Calculated properties

MgCd3Zn3Se7 [R3m] by r²SCAN -> electron effective mass 0.13 mₑ
RuW2 [Cmmm] by PET-OMat-S (machine-learned potential) -> formation energy per atom 0.19 eV/atom
Al3Ga2Ta [P-4m2] by SevenNet-0 (machine-learned potential) (remark: without LO-TO splitting) -> highest optical phonon frequency at Γ 304 1/cm
Mg2CuAlSe4 [I-42m] by GGA-PBEsol -> formation energy per atom -0.89 eV/atom
Au3Ba [R-3m] by PET-OMat-S (machine-learned potential) -> Hill shear modulus 17.35 GPa, Hill-averaged Young's modulus 47.01 GPa, C11 102.3 GPa, C12 64.20 GPa, C13 22.29 GPa, C33 80.30 GPa
BLaRh2Zn2 [P4/mmm] by r²SCAN -> density of states N(E) averaged over approximately EF ± 0.2 eV 0.291 states/eV per atom, Drude ħω_p (rms average over x, y and z) 3.120 eV, free-carrier plasma energy in the ab plane 2.851 eV, Drude ħω_p (c-axis component) 3.597 eV, mean ρ0 × λ over crystal directions 26.87 10⁻¹⁶ Ω m², basal-plane ρλ 30.75 10⁻¹⁶ Ω m²
SSe2Sr3 [P-3m1], +1% uniaxial strain along [1-100] by GGA-PBEsol -> lowest zone-center optical phonon frequency (negative if imaginary) 79.15 1/cm
AgInSe3Zn [Cm] by r²SCAN -> average of the 4 shortest interatomic distances from the Zn site 2.467 Å